DFT results

Formula  System  Functional  Remark  Result
O2 adsorbate on Ru(10-15) with a preadsorbed chd density of 1.2 nm⁻²  1.69 nm² cell, chd: 1,3-cyclohexadiene  rev-vdW-DF2  this method missed its lab check on clean surfaces; an adsorbed state may be short-lived; it may split as it lands  adsorption energy (negative if bound) -2.73 eV
MoCl4 adsorbed on Mo(321) with a precoverage of 7.2 CO nm⁻²  in-plane cell area 1.11 nm²  rev-vdW-DF2  this method missed its lab check on clean surfaces; the layer rearranges into a higher form than its reference, and a lower one may exist  adsorption energy (negative if bound) -3.91 eV
CH3CH(CH3)O-precovered (3.6 nm⁻²), Al-terminated Al3Ti(110) with adsorbed CH3  in-plane cell area 1.4 nm²  rev-vdW-DF2  this method missed its lab check on clean surfaces  adsorption energy (negative if bound) -1.92 eV; change in adsorption energy from the clean surface (positive if weaker) 0.01 eV
MoF5 adsorbed on Si-terminated Mo3Si(110) precovered with 14.8 H per nm²  in-plane cell area 1.35 nm²  RPBE//rev-vdW-DF2  the same calculation in rev-vdW-DF2 missed its lab check on clean surfaces; the layer rearranges into a higher form than its reference, and a lower one may exist; it may split as it lands  adsorption energy (negative if bound) -1.16 eV
CH3CH(CH3)OH adsorbed on the Ir(111) surface with 3.1 preadsorbed acetylacetonate ligands per nm²  1.61 nm² cell, acac: acetylacetonate  r²SCAN+rVV10//rev-vdW-DF2  the same calculation in rev-vdW-DF2 missed its lab check on clean surfaces; the layer has a lower arrangement that the search missed; the search may have missed a lower arrangement of the layer  adsorption energy (negative if bound) -0.80 eV
Rh(C2H4)2(O2C5H7) adsorbed on O-precovered Rh(211) at 7.9 O nm⁻²  1.78 nm² cell, acac: acetylacetonate  RPBE//rev-vdW-DF2  the same calculation in rev-vdW-DF2 missed its lab check on clean surfaces; the surface itself rearranges  adsorption energy (negative if bound) 0.33 eV